{"formula": "ZrVTe₄", "sg": "P2/m, No. 10", "case": "atomically thin sheet, 1-layer-thick film", "xc": "HSE06+D3(BJ)", "remark": "doubtful", "electronic DOS in a window of about ±0.2 eV centered on the Fermi energy [states/eV per atom]": 0.231, "spin polarization near the Fermi level [%]": 28.24}
{"formula": "Rb₂Tl₄TaNbSe₈", "sg": "P4̄2m, No. 111", "xc": "LDA", "remark": "doubtful: the cell and its end members may not have kept one structure", "mixing energy relative to RbTl₂NbSe₄ and RbTl₂TaSe₄ in the I4̄2m structure [meV per atom]": 0.057}
{"formula": "SrHN", "sg": "I4mm", "case": "(110) surface, 13.2 Å film", "xc": "PET-MAD-S 1.6+D3(BJ) (machine-learned potential)", "specific surface energy [J m-2]": 0.3}
{"formula": "UNi2In", "sg": "Fm-3m", "xc": "r²SCAN", "E_form [eV atom⁻¹]": -0.1}